An arsenic-on-oxygen substitution (next to 1 Sn and 2 Ti) in tetragonal Sn2TiO4 (space group P42/mbc, #135) (substituted fraction x = 1/16) was studied in v2-sregTM (remark: doubtful: the moment doesn't fit the electron count, so bands are partly filled on this k-mesh), where its total spin magnetic moment of the cell equals 0.831 μB and its largest local spin magnetic moment μ_spin equals 0.157 μB.
Within r²SCAN, the trigonal ordered In0.75Al0.25As (11-20) surface (space group P3m1, #156) (4.2 Å thick film) is found to have an ionization potential of 5.68 eV.
tetragonal RbLi2F3 (space group I4/mmm, #139) was studied in GGA-PBEsol, where its bulk modulus B_0 equals 49 GPa.
Within PET-OMat-S (machine-learned potential), tetragonal VCr2Mn3 (space group P4/mmm, #123) is found to have an elastic constant C44 of 95.18 GPa, a Poisson's ratio (Voigt–Reuss–Hill average) of 0.279, an aggregate compressional wave velocity V_P of 6.551 km/s, a polycrystalline transverse sound velocity of 3.628 km/s and a θ_D from elastic constants of 534.9 K.